Within r2SCAN+rVV10 with HSE06 band edges, cubic FeCo(110) on top of cubic BP(110) (remark: this method failed a lab check: a barrier's change between two metals on one substrate) is found to have an electron barrier of 1.12 eV and a hole barrier of 0.834 eV.
Within r2SCAN+rVV10 with HSE06 band edges, hexagonal WN(0001) on top of rhombohedral Al2O3(11-23), lattice match 3 (remark: this method failed a lab check: a barrier's change between two metals on one substrate) is found to have an electron barrier of 3.72 eV and a hole barrier of 4.48 eV.
CdS(000-1) with a Ru overlayer was studied in r2SCAN with HSE06 band edges (remark: this method failed a lab check: a barrier's change between two contacts on one III–V crystal; this method failed a lab check: a barrier's change between two nitrides or other such compounds on Si or Ge), where its electron barrier equals 0.972 eV and its hole barrier equals 1.19 eV. Experimentally, Ru on CdS has a Schottky barrier for electrons of 0.75 eV (n-type, in hydrogen atmosphere).
Within r2SCAN+rVV10 with HSE06 band edges, Fm-3m Co2FeAl(111) on P42/mnm MgSb2O6(001) (remark: this method failed a lab check: a barrier's change between two metals on one substrate) is found to have an electron barrier of 0.248 eV and a hole barrier of 3.02 eV.
Fm-3m Au(111) on P-3m1 Mg3Nb6O11(0001) was studied in r2SCAN+rVV10 with HSE06 band edges (remark: this method failed a lab check: a barrier's change between two metals on one substrate), where its electron barrier equals 0.795 eV and its hole barrier equals 0.386 eV.
Within r2SCAN+rVV10 with HSE06 band edges, P41212 Ti5Si4(001) on P42/mnm MgF2(100), fit 2 (remark: this method failed a lab check: a barrier's change between two metals on one substrate) is found to have an electron barrier of 2.33 eV and a hole barrier of 7.30 eV.
body-centered tetragonal In(101) on top of rhombohedral B6P(0001) was studied in r2SCAN+rVV10 with HSE06 band edges (remark: this method failed a lab check: a barrier's change between two metals on one substrate), where its electron barrier equals 0.984 eV and its hole barrier equals 2.22 eV.
cubic V3Sn(100) on top of cubic C(100) was studied in r2SCAN+rVV10 with HSE06 band edges (remark: this method failed a lab check: a barrier's change between two metals on one substrate), where its electron barrier equals 3.76 eV and its hole barrier equals 1.54 eV.
Within r2SCAN+rVV10 with HSE06 band edges, tetragonal TiH2(101) on top of orthorhombic MgSiN2(010) (remark: this method failed a lab check: a barrier's change between two metals on one substrate) is found to have an electron barrier of 2.72 eV and a hole barrier of 2.87 eV.
bcc Na(111) on top of cubic CdF2(111) was studied in r2SCAN+rVV10 with HSE06 band edges (remark: this method failed a lab check: a barrier's change between two metals on one substrate), where its electron barrier equals -0.150 eV and its hole barrier equals 5.37 eV.
Within r2SCAN+rVV10 with HSE06 band edges, hexagonal NbN(10-10) on top of cubic CuI(110) (remark: this method failed a lab check: a barrier's change between two metals on one substrate) is found to have an electron barrier of 2.03 eV and a hole barrier of 0.522 eV.
hexagonal Nb2AlC(0001) on top of rhombohedral CaSnF6(01-12) was studied in r2SCAN+rVV10 with HSE06 band edges (remark: this method failed a lab check: a barrier's change between two metals on one substrate), where its electron barrier equals 0.483 eV and its hole barrier equals 7.49 eV.